{"formula": "FeCoSi", "sg": "P-62m", "case": "(10-10) face, t_film = 5.1 Å", "xc": "r²SCAN", "remark": "doubtful", "surface energy [J/m2]": 2.52}
{"formula": "Fr3OI", "sg": "P6_3/mmc", "case": "(10-10) face, t_film = 14.1 Å", "xc": "HSE06", "remark": "doubtful: it includes the strain energy of another functional's geometry", "surface energy [J/m2]": 0.06}
{"formula": "Mg2ScPd2", "sg": "P-3m1", "case": "(0001) face, t_film = 11.0 Å", "xc": "rev-vdW-DF2", "remark": "doubtful: it includes the strain energy of another functional's geometry", "surface energy [J/m2]": 0.85}
{"formula": "Ag3Cu", "sg": "P4/nmm", "case": "(100) surface, 7.1 Å film", "xc": "HSE06", "remark": "doubtful: it includes the strain energy of another functional's geometry", "surface energy [J/m2]": 0.97}